First-principles data

Compound	Symmetry	Case	Theory	Remark	E$_f$ [eV]
Ag5BiTe6	C2/m	neutral Ag-on-Te antisite (site 2 of 2), 36-atom cell, from the pure elements	HSE	doubtful: it includes the strain energy of another functional's geometry	0.35